crystal & case & theory & remark & defect level (0/-2) above the valence band edge of monolayer WSe$_2$ [eV] & (0/-2) CTL below the CBM of monolayer WSe$_2$ [eV] & 0/-2 trap level above the valence band edge of amorphous HfO$_2$ [eV] & E$_{CBM}$(a-HfO$_2$) − ε(0/-2) [eV] \\
\hline
interstitial O near the interface of amorphous HfO2 on monolayer WSe2 & 6.8 Å into the amorphous HfO2 from interface 2, bonded to 3 Hf at charge 0, bonded to 3 Hf at charge -2 & HSE06+D3(BJ) & one site in one model; one charge is only metastable; the defect moves or rebonds away from this site; its depth differs with its charge; this method missed its lab check & -0.80 & 2.55 & 1.54 & 4.01 \\